Within DFT-PBE, BaSrHf2O6 (barium strontium hafnium oxide) [#25] (ε_[001] = +3.6%, uniaxial) is found to have a theoretical smallest direct gap of 3.619 eV.